Crystal, Space group, System, Theory, Remark, Result
an O vacancy near the interface of amorphous La2O3 on amorphous SiO2, -, "5.9 Å into the amorphous SiO2 from interface 1, total charge 0, reaction: Si-Si + H2 → Si-H + H-Si", r2SCAN+rVV10, one path at one site in one model; not checked against measurements, forward barrier 1.96 eV; reverse barrier 2.61 eV; reaction energy (final less initial state) -0.66 eV
"Zn-Ti co-doped h-BN-like AlN (8.33% Zn, 8.33% Ti of cation sites), constrained to be planar", -, "epitaxial constraint: wurtzite-phase (0001), biaxial strain 0%, single quasirandom configuration, Al40Zn4Ti4N48", DFT (LDA), not checked against measurements, energy relative to the wurtzite film 323.7 meV per formula unit
Al(CH3CH(CH2)CH3)2I adsorbed on Al/Cu-terminated θ-CuAl2(101), -, -, detailed balance with unit sticking on rev-vdW-DF2, "this method missed its lab check on binding energies; some starts fell apart, so it may be short-lived", log10 of the desorption rate constant in s⁻¹ (200 °C) 3.1; log10 of the desorption rate constant in s⁻¹ (300 °C) 5.7; log10 of the desorption rate constant in s⁻¹ (400 °C) 7.5
c-Ge (Fd-3m) at a substitutional Be doping level of 3.4×10²⁰ cm⁻³ (atomic fraction 0.781%), -, "regularly spaced neutral dopants, constrained to the pristine r2SCAN cell, no SO coupling, CBM assigned to the L point", TASK on r2SCAN geometries, not checked against measurements, Fermi level below the valence band edge (undoped host with as many holes in jellium) 0.360 eV
interstitial H near the Al2SiO5/GaN(0001) interface, -, "0.3 Å inside GaN from interface 2, where its N face (000-1) meets Al2SiO5, charge +1 geometry bonded to 1 N, charge -1 geometry bonded to 1 Si", hybrid DFT (HSE06), "one site in one model; one charge is only metastable; the H stays a proton, with its electrons on the stack's own atoms; this method missed its lab check", transition level above valence band of GaN (+1/0) 3.78 eV; transition level below conduction band of GaN (+1/0) -0.57 eV; transition level above valence band of amorphous Al2SiO5 (+1/0) 4.73 eV; transition level below conduction band of amorphous Al2SiO5 (+1/0) 0.99 eV
a-In–Ga–Zn–O with cation ratio In:Ga:Zn = 2:3:1, -, "O atom (bonded to 3 Ga; 2.80 Å from the defect) at an O vacancy with one H 2.9 Å away (charge -1; as H on metal; the missing O was bonded to 1 In and 2 Ga; the metals nearest to the vacant site are Ga at 1.4 Å, Ga at 1.6 Å, In at 2.2 Å, Ga at 2.8 Å and Ga at 3.5 Å)", LAK on r2SCAN geometries, "such values missed their lab check; a learned potential made the glass; metals trap two of the electrons, and in HSE06 such forms are almost never as stable as charge +1", quadrupole coupling C_Q of ¹⁷O 5.06 MHz
zinc-blende ZnS, F-43m, "S vacancy, net spin moment: 1 μB for charge +1, 0 μB for charge 0", DD-r2SCAN + one-dimensional multiphonon theory with HSE06 coupling, "one charge is never the lowest (negative U); one vibration describes it poorly; other routes probably dominate; such values missed their lab check badly, and real capture can be far faster", direct multiphonon capture cross-section at 300 K (electron capture at charge +1) 6.3e-18 cm²
monoclinic ZrO2, P21/c, "vanadium on the Zr site, charge -1, spin 1, about C1 symmetry, nucleus: O with 2 Zr at 2.03 to 2.11 Å and 1 V at 2.05 Å, 2.05 Å from the atom with the most spin", hybrid DFT (HSE06), -, principal ¹⁷O hyperfine value (smallest in size) 1.03 MHz; principal ¹⁷O hyperfine value (middle in size) 3.53 MHz; principal ¹⁷O hyperfine value (largest in size) 6.15 MHz; core-polarization part of the isotropic ¹⁷O hyperfine coupling 0.41 MHz
clean Si-Co-Si trilayer-terminated CoSi2(111), -, "surface Si atom (bonded to 3 Co and 3 Si, and to C of the adsorbate; level with the adsorbate-free surface's top heavy atom; one of 2 alike) beside reacted InMe3 (split into CH3In (on Co and Si), CH3 (on Co and Si) and CH3 (on Si)), coverage 0.91 × 10¹⁴ cm⁻²", r2SCAN on r2SCAN+rVV10 geometries, other products may be lower, "Bader charge of Si (ground state) 1.03 e; Bader charge of Si (with the core hole, counting its charge) 0.00 e; range of the initial-state Si 2p3/2 shifts over the like atoms (highest less lowest) 0.06 eV"
bare Ta(110) surface, -, "ordered monolayer of the thiol C11H24OS (R-SH → RS* + ½ H2, R = 11-hydroxyundecyl), Γ = 3.72 molecules nm⁻², 2/cell", rev-vdW-DF2, not checked against measurements, "reaction energy per molecule (from the uncoated surface and the gas, negative if favourable) -3.75 eV; reaction energy per area (from the uncoated surface and the gas, negative if favourable) -14.0 eV/nm²; work function of the uncoated surface 5.06 eV"
amorphous In-Ga-Zn oxide (In:Ga:Zn = 3:2:1), -, "O atom (neighbours In at 2.04 Å (which has 6 O), In at 2.07 Å (5 O), In at 2.12 Å (6 O); 2.58 Å from the defect) at an O vacancy (charge 0; the missing O was bonded to 3 In and 1 Ga; nearest metals Ga at 1.6 Å, In at 2.0 Å, In at 2.6 Å, In at 2.6 Å and In at 3.6 Å)", r2SCAN with half a core hole, such values missed their lab check; a learned potential made the glass, shift of the onset of the O K-edge absorption (relative to the same atom without the defect) -0.30 eV; shift of the centroid of the O K-edge absorption (relative to the same atom without the defect) -0.19 eV
"(Ga, Mo) co-doped rutile TiO2 with 2 Ga and 1 Mo on Ti sites in 16 formula units", -, "lowest-energy configuration found, relaxed at zero stress, space group Cm, ideal rutile axes a ≤ b, single domain, clamped, 0 K", r2SCAN+rVV10 with PBEsol's Born charges and ε∞, "this method missed its lab check; functionals disagree on whether it's polar; the cell is polar, so this may be a frozen ferroelectric's response; undoped rutile TiO2 comes out much too soft", mean static permittivity 209; static permittivity along a 188; static permittivity along b 188; static permittivity along c 252